crystal & space group & functional & remark & result \\
\hline
Al1 Cu1 Yb1 & #189 & r2SCAN meta-GGA & - & density of states at the Fermi level with spin-orbit coupling 1.75 per eV per atom \\
Be1 Te2 Zn1 & #31 & r²SCAN+rVV10 & - & E_f -0.5 eV atom⁻¹ \\
Ba2Zn2As2O & P63/mmc & r2SCAN meta-GGA & without LO-TO splitting & highest optical phonon frequency at Γ 457 cm^-1 \\
Sc4O4S3 & Amm2 & r2SCAN meta-GGA & - & max. longitudinal piezo coefficient e 1.39 C m⁻²; maximum longitudinal piezoelectric strain coefficient 24.0 pC/N; highest shear-mode piezoelectric charge coefficient 62.3 pC/N; absolute value of the hydrostatic piezoelectric charge coefficient 1.4 pC/N; maximum longitudinal piezoelectric voltage coefficient 74.5 mV m/N; maximum piezoelectric coupling k² for the thickness mode 3.8 % \\